Calculated properties

HSE06-D3(BJ)//r2SCAN+rVV10 run on (101)-oriented alpha-cristobalite SiO2 with a silanol number of 4.9 OH/nm2 (all single silanols), reaction O-SiH3* + tBuOH → O-SiH2(OtBu)* + H2 (co-reactant's ligand exchange; following O-H* + SiH3(NiPr2) → O-SiH3* + HNiPr2; the grafted Si is bonded to one O of the surface), cell area 1.63 nm² (remark: not checked against measurements) finished: adsorption energy before reaction (negative if bound) = -0.96 eV, reaction energy (from the separated reactants to the separated products) = -1.26 eV, reaction energy (from the separated reactants to the adsorbed products, before desorption) = -1.32 eV, desorption energy of the gaseous product = 0.06 eV